Simulation summary

ωB97M-V/SMD//B3LYP-D4 predicts that transition state 1 of the aqueous Si(NH2)2F-NHSiH3 + HF reaction (Si-N cleavage, silicon nitride cluster model) (2 further explicit waters, etchant at 1 mol/L, associative path; at this point: Si-F forms) has a Si-N Wiberg bond order (bond to the leaving group) of 0.83, an intrinsic atomic orbital (IAO) charge on the Si center of 1.90 e, an IAO partial charge of the leaving nitrogen atom of -1.20 e and a Si-F WBO (bond being formed) of 0.06.
r²SCAN on r²SCAN+rVV10 geometries predicts that a W atom (in F4HOW; bonded to 4 F and O, and to 2 O of the surface) of the adsorbed product of the step O-WF5* + H2O → O-WF4(OH)* + HF (earlier: WF6 binds at O-H and loses F as HF) on amorphous InGaZnO4 surface with OH at an areal density of 6.9 nm⁻² (θ = 0.86 nm⁻²) (remark: one small patch, and a learned potential made the glass; the surface is metastable, as it has a lower form; the product may have lower forms; less sure, as electrons probably drifted into a level that the hole pulls down) has a net Bader charge of the core-ionized tungsten atom, core-hole charge included of 3.09 e and a core-hole-induced increase in the adsorbate's Bader electron count (overestimates CT) of 0.62.
r2SCAN predicts that CsCl-type RuAl with its (110) face coated by a thin layer of melt-quenched Si3N4 (49 atoms/nm² layer, averaged over 2 samples, 101 Å² surface cell) (remark: a learned potential made the layer) has a mean Al-N nearest-neighbour distance for bonds between added atoms and the substrate of 1.94 Å, a mean Al-Si nearest-neighbour distance for bonds between added atoms and the substrate of 2.71 Å, a mean Ru-N nearest-neighbour distance for bonds between added atoms and the substrate of 2.22 Å and a mean Ru-Si nearest-neighbour distance for bonds between added atoms and the substrate of 2.51 Å.
r2SCAN gives a Zn atom (bonded to 4 O; 3.86 Å from the defect) at an O vacancy holding one H (charge +1; as H on metal; the missing O was bonded to 1 In and 2 Zn; nearest metals Zn at 1.8 Å, Zn at 1.9 Å, In at 2.8 Å, Zn at 2.8 Å and Zn at 3.3 Å) in amorphous In-Ga-Zn-O (In:Ga:Zn = 1:1:2) (remark: not checked against measurements; a learned potential made the glass; without the cell's charged background, about 0.2 eV higher per unit of positive charge; with the core hole its sign may differ) an initial-state ΔBE(Zn 1s) vs. the Zn mean in the defect-free film of 0.29 eV and a Zn 1s binding energy shift without final-state effects, relative to the same atom in the absence of the defect of 0.10 eV.
scalar-relativistic Hartree-Fock predicts that the argon–zinc neutral-atom pair in isolation (lowest electronic state found, relative to the separated-atom limit) (remark: not checked against measurements) has a potential energy of interaction with the atoms 1.8 Å apart of 4.955 eV, a potential energy of interaction with the atoms 2 Å apart of 2.880 eV, a potential energy of interaction with the atoms 2.2 Å apart of 1.775 eV, a potential energy of interaction with the atoms 2.4 Å apart of 1.128 eV, a potential energy of interaction with the atoms 2.6 Å apart of 0.725 eV and a potential energy of interaction with the atoms 2.8 Å apart of 0.465 eV.
r2SCAN gives vacancy-assisted manganese migration in tungsten carbide (WC) [P-6m2] (replacing tungsten, with a tungsten-site vacancy as its partner) a Bader atomic charge of manganese in the transition-state configuration of 1.03 e, a μ(Mn) at the transition state of 2.06 Bohr magnetons, a relaxation volume at the saddle point of -2.6 Å3 and a d_min(Mn-C) at the TS of 2.16 Å.
detailed balance with unit sticking on r²SCAN+rVV10//rev-vdW-DF2 gives CH3CCH adsorbed on Ru/Si-terminated CsCl-type RuSi(110) (remark: the same calculation in rev-vdW-DF2 missed its lab check on binding energies) a log10 k_des(200 °C) in s⁻¹ of -1.9, a log10 k_des(300 °C) in s⁻¹ of 1.5 and a log10 k_des(400 °C) in s⁻¹ of 3.8.
PBE0-D3(BJ)//ωB97X-D3(BJ) gives the gas-phase ion-pair formation e⁻ + Ni(CO)3(NCMe) → Ni(CO)3⁻ + MeCN⁺ + e⁻ (NCMe: acetonitrile) (remark: not checked against measurements; the double hybrid and the other functionals disagree) a minimum energy thermochemically required for the reaction at 0 K of 11.18 eV.
r²SCAN+rVV10 gives a free-standing (100) film of 7 cation layers cut from polar orthorhombic (Pca21) Hf0.5Zr0.5O2 (polar axis c, Hf and Zr in alternate planes, bare) (remark: not checked against measurements) a cation layer 1–2 spacing (numbering from the +P face) of 2.652 Å, a cation layer 2–3 spacing (numbering from the +P face) of 2.645 Å, a cation layer 3–4 spacing (numbering from the +P face) of 2.637 Å, a cation layer 4–5 spacing (numbering from the +P face) of 2.636 Å, a cation layer 5–6 spacing (numbering from the +P face) of 2.647 Å and a cation layer 6–7 spacing (numbering from the +P face) of 2.665 Å.
HSE06 predicts that a Nb_Si center in ordered Ge0.25Si0.75 [P-4m2] (at the 2g position of the ordered alloy, a site surrounded by 2 Si and 2 Ge atoms at 2.38 Å on average) (remark: a charge may not be stable; this method missed its lab check on levels) has a zero-phonon transition energy for electron capture by the q = +1 defect of 0.55 eV, a relaxation energy for electron capture in charge state +1 of 0.13 eV, a mean phonon energy of the q → q − 1 electron-capture transition with q = +1 of 21 meV, a classical activation energy for non-radiative electron capture by a centre of charge +1 of 0.35 eV, a PL band maximum ħω_max for radiative capture of a CBM electron in charge state +1 of 0.42 eV and a 300 K emission peak width (FWHM) for capture of a CBM electron by the +1 charge state of 0.20 eV.
PBEsol on HSE06 geometries gives a C_O center in magnesium oxide (MgO) [Fm-3m] (charge +3, spin 1/2, about Cs symmetry, nucleus: Mg with 5 O at 1.96 to 2.15 Å and 1 C at 2.19 Å, 2.19 Å from the atom with the most spin, mean of 2 alike) (remark: this charge is never the stable one; the isotropic part lacks core polarization) a ²⁵Mg Fermi contact term a_iso of -0.57 MHz and a b(²⁵Mg) = (A∥ − a)/2 of -0.57 MHz.
ωB97M-V//r²SCAN+rVV10 predicts that the reaction O-Hf(MeCp)2(OMe)* + H2S → O-Hf(MeCp)2(SH)* + MeOH (co-reactant's ligand exchange; following O-H* + Hf(MeCp)2Me(OMe) → O-Hf(MeCp)2(OMe)* + CH4; the grafted Hf is bonded to one O of the surface) on hydroxylated α-cristobalite SiO2(101) with 4.9 single silanols per nm² (1.63 nm² supercell) (remark: r2SCAN+rVV10 missed its lab check on barriers; a higher saddle may lie on the way) has an activation barrier relative to the adsorbed state of 1.23 eV, an ETS − E(separated reactants) of 0.78 eV, a reverse reaction barrier relative to the adsorbed product state of 1.11 eV and an overall activation energy, largest rise from any state to a later one, with desorption included of 1.23 eV.
r²SCAN with semicore states predicts that an O atom (bonded to 3 Ga at 1.84 to 2.25 Å) in Ga2O3 (amorphous) (pristine structure from quench run 4) (remark: such values missed their lab check; a learned potential made the glass) has a ¹⁷O quadrupole coupling C_Q (eQV_zz/h) of 6.07 MHz.
transition-state theory on RPBE predicts that an individual Fe atom on the (111) surface of Ni (remark: the same calculation in r2SCAN+rVV10 missed its lab check on barriers) has an adatom hop rate per path along the easy diffusion direction at 25 °C of 7.1e+10 s⁻¹.
r2SCAN predicts that an In atom (bonded to 5 O; 2.92 Å from the defect) at interstitial H (charge +1; as a hydroxyl; nearest metals Zn at 2.2 Å, Zn at 2.3 Å, In at 2.4 Å, Zn at 2.8 Å and In at 2.9 Å) in amorphous indium-zinc oxide (1:1 In:Zn) (remark: not checked against measurements; a learned potential made the glass; without the cell's charged background, about 0.2 eV higher per unit of positive charge; with the core hole its sign may differ) has an initial-state ΔBE(In 1s) vs. the In mean in the defect-free film of -0.27 eV and an In 1s binding energy shift without final-state effects, relative to the same atom in the absence of the defect of 0.19 eV.
ωB97M-V without VV10//ωB97X-D3(BJ) gives gaseous HfF4(NHMe2) (name: (dimethylamine)tetrafluorohafnium) (remark: not checked against measurements) an average static electronic dipole polarizability of 10.4 Å3.